First-principles data

crystal & case & theory & remark & result \\
\hline
gas-phase reaction Al(acac)Cl2 → Al(acac)Cl + Cl & acac: acetylacetonate & RPBE//PBE0-D3(BJ) & not checked against measurements & reaction enthalpy at 298 K 486.5 kJ/mol \\
the gas-phase reaction CH2CHCCH → CH2CCCH + H & - & rev-vdW-DF2//PBE0-D3(BJ) & - & reaction enthalpy at 298 K 393.5 kJ/mol \\
gas-phase reaction Rh(iPr-amd)(CO)2 + H2 → RhH(CO)2 + HiPr-amd & iPr-amd: N,N'-diisopropylacetamidinato & r2SCAN-D4//PBE0-D3(BJ) & not checked against measurements & reaction enthalpy at 298 K 147.2 kJ/mol \\
protolytic elimination of CH₄ from Zn(CH₃)₂ + CH₃OH to form Zn(CH₃O)(CH₃) in the gas phase & - & r2SCAN-D4//ωB97X-D3(BJ) & - & reaction enthalpy at 298 K -64.7 kJ/mol \\
gas-phase reaction BiI3 + NH3 → BiI2(NH2) + HI & - & CCSD(T)//PBE0-D3(BJ) & not checked against measurements & reaction enthalpy at 298 K 116.4 kJ/mol \\
gas-phase reaction RuCp2 + Si(OH)3(Si(OH)3) → Ru(Si(OH)3)Cp + Si(OH)3(cyclo[CHCHCHCHCH]) & second reactant: a molecular model of an oxygen vacancy, which is an Si-Si bond; surface modeled: silica & PW6B95-D3(BJ)//ωB97X-D3(BJ) & not checked against measurements; the new group bends back onto the metal, which a surface may not allow & reaction enthalpy at 298 K 283.7 kJ/mol \\
gas-phase reaction AsMe3 + HF → AsMe2F + CH4 & - & ωB97M(2)//PBE0-D3(BJ) & - & reaction enthalpy at 298 K -55.5 kJ/mol \\
gas-phase reaction VEt4 + NH3 → VEt3(NH2) + C2H6 & - & ωB97M-V//PBE0-D3(BJ) & not checked against measurements & reaction enthalpy at 298 K -109.7 kJ/mol; Gibbs energy of reaction at 298 K and 1 bar -113 kJ/mol; Gibbs energy of reaction at 500 K and 1 bar -116 kJ/mol; Gibbs energy of reaction at 700 K and 1 bar -119 kJ/mol \\
gas-phase reaction HfBr4 + HF → HfFBr3 + HBr & - & r2SCAN-D4//PBE0-D3(BJ) & - & reaction enthalpy at 298 K -27.5 kJ/mol \\
gas-phase reaction Al(CH3CH(CH2)CH3)2Br → Al(CH3CH(CH2)CH3)Br + CH3CH(CH2)CH3 & - & rev-vdW-DF2//PBE0-D3(BJ) & not checked against measurements & reaction enthalpy at 298 K 302.8 kJ/mol \\
gas-phase reaction BEt3 + NH3 → BEt2(NH2) + C2H6 & - & r2SCAN-D4//PBE0-D3(BJ) & not checked against measurements & reaction enthalpy at 298 K -127.7 kJ/mol \\
protolytic elimination of HCl from BCl₃ + HI to form BCl₂I in the gas phase & - & CCSD(T)//ωB97X-D3(BJ) & - & reaction enthalpy at 298 K 23.6 kJ/mol \\
the gas-phase reaction CH3CH2SH + SiH(OSiH3)3 → H2 + Si(OSiH3)3(SCH2CH3) & second reactant: a molecular model of a hydride; surface modeled: silica & PW6B95-D3(BJ)//ωB97X-D3(BJ) & not checked against measurements & reaction enthalpy at 298 K -54.9 kJ/mol \\
the gas-phase reaction SiH2(NEt2)2 → Si(NEt2)2 + H2 & - & PBE0-D3(BJ) & - & reaction enthalpy at 298 K 146.6 kJ/mol; reaction entropy at 298 K and 1 bar 109 J/(mol K) \\
gas-phase reaction Al(CH3)BrCl → Al(CH3)Br + Cl & - & ωB97M-V//PBE0-D3(BJ) & not checked against measurements & reaction enthalpy at 298 K 500.7 kJ/mol \\
gas-phase reaction Rh(acnac)3 + NH3 → Rh(NH2)(acnac)2 + Hacnac & acnac: 4-methylamino-3-penten-2-onato & ωB97M(2)//PBE0-D3(BJ) & not checked against measurements & reaction enthalpy at 298 K 169.2 kJ/mol \\
the gas-phase reaction WOBr4 → WOBr3 + Br & - & RPBE//PBE0-D3(BJ) & not checked against measurements & reaction enthalpy at 298 K 199.6 kJ/mol \\
gas-phase reaction Sr(OEt)2 → Sr(OH)(OEt) + C2H4 & - & PBE0-D3(BJ) & not checked against measurements & reaction enthalpy at 298 K 70.6 kJ/mol; reaction entropy at 298 K and 1 bar 149 J/(mol K) \\
gas-phase reaction Cu(P(CH3)3)(acac) → Cu(acac) + P(CH3)3 & acac: acetylacetonate & ωB97M(2)//PBE0-D3(BJ) & not checked against measurements & reaction enthalpy at 298 K 187.1 kJ/mol \\
the gas-phase reaction RuCl2(CO)3 → RuCl(CO)3 + Cl & - & rev-vdW-DF2//PBE0-D3(BJ) & not checked against measurements & reaction enthalpy at 298 K 327.5 kJ/mol \\
vapor-phase conversion of HfF₄ and BH₃ into HfHF₃ and BH₂F by exchange of ligands & - & CCSD(T)//ωB97X-D3(BJ) & not checked against measurements & reaction enthalpy at 298 K 68.5 kJ/mol \\
the gas-phase reaction IrH(CO)4 → Ir(CO)4 + H & - & r2SCAN-D4//PBE0-D3(BJ) & not checked against measurements & reaction enthalpy at 298 K 296.7 kJ/mol \\
gas-phase reaction Mo(NtBu)2Et2 → Mo(NtBu)2HEt + C2H4 & - & r2SCAN-D4//PBE0-D3(BJ) & not checked against measurements & reaction enthalpy at 298 K 118.4 kJ/mol \\
gas-phase reaction ReO3Me + HF → ReO3F + CH4 & - & ωB97M-V//PBE0-D3(BJ) & not checked against measurements & reaction enthalpy at 298 K -56.3 kJ/mol; Gibbs energy of reaction at 298 K and 1 bar -55 kJ/mol; Gibbs energy of reaction at 500 K and 1 bar -53 kJ/mol; Gibbs energy of reaction at 700 K and 1 bar -51 kJ/mol \\